Q: What does optB86b-vdW give for a neutral Y-site vacancy in yttrium aluminum oxide YAl₃O₆ [R3, #146] (relative to the pure elements, supercell of 40 atoms) (remark: doubtful: it includes the strain energy of another functional's geometry)?
A: The formation energy is 12.64 eV.

Task: estimate the PBEsol result for a neutral Pd vacancy in half-Heusler HfPdSn [F-43m] (24-atom cell, from the pure elements) (remark: doubtful: it includes the strain energy of another functional's geometry).
Answer: formation energy 2.86 eV

Task: estimate the LDA result for the neutral O interstitial in Al [Fm3̄m, #225] (relative to the pure elements, supercell of 27 atoms) (remark: doubtful: it includes the strain energy of another functional's geometry).
Answer: formation energy -4.16 eV

Task: estimate the r2SCAN result for a neutral Pt-on-Pd antisite defect in L10 PdPt [P4/mmm, #123] (supercell of 32 atoms, under palladium-rich conditions) (remark: doubtful: it includes the strain energy of another functional's geometry).
Answer: formation energy 0.08 eV